{"formula": "monoclinic HfO₂", "case": "Co substituting for Hf (Co_Hf), net magnetization 4 μB (q = -1), 3 μB (q = -2)", "xc": "r2SCAN meta-GGA", "remark": "the host also self-traps holes; such values missed their lab check", "spectral width of the emission at T = 0 K (h⁺ capture, initial q = -2) [eV]": 0.48}